Simulation summary

cadmium iodide (CdI2), nanosheet by PBEsol+D3(BJ)+SOC -> calculated E_gap 2.50 eV
Bi5GaSe4Te5 [No. 156] by DFT-r2SCAN (remark: doubtful: the gap is so narrow that the bands may be inverted) -> m_h* (harmonic average over directions) 0.605 m0
Ga3PAs2 [No. 8], uniaxial strain ε = -1% along [010] by HSE06@PBE -> calculated E_gap 1.33 eV
Co6PtNi [No. 187] by DFT-r2SCAN (remark: doubtful: it includes the strain energy of another functional's geometry) -> ΔE_f -0.06 eV per atom
SiPd [No. 194] by optB86b-vdW -> calculated E_gap 0.00 eV; vs experiment: SiPd (B31, Pnma): band gap 0 eV (a metal, no gap)
tungsten disulfide (WS2), nanosheet, biaxial strain ε_∥ = +3% by DFT-PBEsol -> IP 5.60 eV
MgIrAs2 [R3m] by DFT-PBE -> lattice parameter a 4.066 Å, c 20.09 Å, mass per unit volume 6.344 g/cc, mean nearest-neighbour distance 2.426 Å, shortest Ir–X distance (X in the first shell) 2.357 Å, maximum distance from Ir to its first-shell neighbors 2.408 Å
Sc2YN3 [Immm] by DFT-r2SCAN -> calculated E_gap 0.42 eV
ordered Ba0.5Sr0.5TiO3 [No. 123] by AM05 (remark: doubtful) -> m_h* (harmonic average over directions) 1.170 m0
ordered Cd0.5Hg0.5S0.5Se0.5 [No. 156] by PBE+D3 -> shear modulus (VRH average) 12.27 GPa, aggregate Young's modulus Y (VRH) 34.58 GPa, C11 83.74 GPa, C12 59.18 GPa, C13 48.96 GPa
μ-Nb6Co7 [R-3m], +3% biaxial strain in the (0001) plane by DFT (LDA) -> magnetization M 0.10 μB/atom
K3Mn2SbO6 [C2/m] by PBE+U -> cell volume per atom 14.3 Å3/atom